DFT results

* a-InGaZnO4 at a low density of 5.24 g/cm³, H atom (of a hydroxyl; nearest O at 0.982 and 2.01 Å; its O has Ga at 1.86 Å (which has 4 O), Zn at 1.92 Å (4 O)) at interstitial H (charge +1; as a hydroxyl; nearest metals Ga at 2.4 Å, Zn at 2.4 Å, In at 3.1 Å, Ga at 3.3 Å and Ga at 3.3 Å): LAK on r2SCAN geometries (remark: such values missed their lab check, which had only other elements; a learned potential made the glass) quadrupole coupling C_Q of ²H 0.243 MHz, field-gradient asymmetry η 0.10